Calculated properties

YScRhPt (#99) by HSE06 → density of states within about 0.4 eV of the Fermi level 0.437 states/eV per atom